HSE06-D3(BJ)//r²SCAN+rVV10 run on fluorine-terminated m-ZrO₂(1̄11) with a F surface density of 18.0 nm⁻², reaction Zr* + 4 F* + 4 Si(CH3)3(OCH3)(g) → Zr vacancy + Zr(OCH3)4(g) + 4 SiF(CH3)3(g) at a top Zr atom (originally bonded to 6 F; already out on the surface, 6.4 Å from its lattice site), for a reconstructed variant of the surface, lateral cell area 1.33 nm² (remark: r2SCAN+rVV10 missed its lab check on which materials etch; the surface has many rebuilt forms, and lower ones may exist; the surface is metastable, as it has a lower form) finished: overall reaction energy per atom removed = 2.16 eV
ωB97M-V//r²SCAN+rVV10 run on LaCl₃ bulk (space group P63/m), etch reaction LaCl3(s) + 2 CF3COOH(g) → LaCl(CF3COO)2(g) + 2 HCl(g) (remark: only r2SCAN+rVV10 has a lab check's verdict) finished: overall reaction energy per atom removed = 3.30 eV
ωB97M-V//r²SCAN+rVV10 run on MgF₂ (110), reaction Mg* + 2 F* + 2 CH3COOH(g) → Mg vacancy + Mg(CH3COO)2(g) + 2 HF(g) at a top Mg atom (originally bonded to 5 F), lateral cell area of 1.58 nm² (remark: r2SCAN+rVV10 missed its lab check on which materials etch) finished: overall reaction energy per atom removed = 5.06 eV
rev-vdW-DF2//r²SCAN+rVV10 run on SnF₄ bulk (space group I4/mmm), etch reaction SnF4(s) + 4 HNMe2(g) → Sn(NMe2)4(g) + 4 HF(g) (remark: only r2SCAN+rVV10 has a lab check's verdict) finished: overall reaction energy per atom removed = 3.59 eV
rev-vdW-DF2//r²SCAN+rVV10 run on β-ZrF₄(100) with one ZrF₄ adunit, reaction Zr* + 4 F* + 2 NMe3(g) → ZrF4(NMe3)2(g) at the added Zr atom (originally bonded to 6 F), lateral cell area of 1.54 nm² (remark: not checked against measurements) finished: overall reaction energy per atom removed = -0.54 eV
r²SCAN+rVV10 run on β-ZrF₄(100) with one ZrF₄ adunit, reaction Zr* + 4 F* + 2 SiBr4(g) → ZrF2Br2(g) + 2 SiFBr3(g) at the added Zr atom (originally bonded to 6 F), lateral cell area of 1.54 nm² (remark: this method missed its lab check on which materials etch) finished: overall reaction energy per atom removed = 1.30 eV
HSE06-D3(BJ)//r²SCAN+rVV10 run on α-AlF3(01-12) at its sixfold site, reaction Al* + 3 F* + 3 C2H6(g) → Al vacancy + Al(C2H5)3(g) + 3 HF(g) at a top Al atom (originally bonded to 6 F), 1.92 nm² cell (remark: r2SCAN+rVV10 missed its lab check on which materials etch) finished: overall reaction energy per atom removed = 11.17 eV
r²SCAN+rVV10 run on fluorinated α-Al2O3(0001), with 15.3 F per nm², reaction Al* + 3 F* + 2 NH3(g) → Al vacancy + AlF(NH2)2(g) + 2 HF(g) at a top Al atom (originally bonded to 3 O and 3 F), 1.37 nm² cell (remark: this method missed its lab check on which materials etch) finished: overall reaction energy per atom removed = 6.75 eV
rev-vdW-DF2//r²SCAN+rVV10 run on bulk GaF3 (space group R-3c), etch reaction GaF3(s) + 3 CF3COOH(g) → Ga(CF3COO)3(g) + 3 HF(g) (remark: only r2SCAN+rVV10 has a lab check's verdict) finished: overall reaction energy per atom removed = 1.85 eV
ωB97M-V//r²SCAN+rVV10 run on YF3(010), reaction Y* + 3 F* + 2 SiBr4(g) → Y vacancy + YFBr2(g) + 2 SiFBr3(g) at a top Y atom (originally bonded to 8 F), 1.66 nm² cell (remark: r2SCAN+rVV10 missed its lab check on which materials etch) finished: overall reaction energy per atom removed = 5.52 eV
rev-vdW-DF2//r²SCAN+rVV10 run on (110) face of alpha-PdCl₂, reaction Pd* + 2 Cl* + 2 CH3OH(g) → Pd vacancy + Pd(OCH3)2(g) + 2 HCl(g) at a top Pd atom (originally bonded to 4 Cl), lateral cell area of 1.55 nm² (remark: r2SCAN+rVV10 missed its lab check on which materials etch) finished: overall reaction energy per atom removed = 5.73 eV
r²SCAN+rVV10 run on MnCl₂ (101̄4), reaction Mn* + 2 Cl* + CNCH3(g) → Mn vacancy + MnCl2(CNCH3)(g) at a top Mn atom (originally bonded to 5 Cl), lateral cell area of 1.58 nm² (remark: not checked against measurements) finished: overall reaction energy per atom removed = 1.81 eV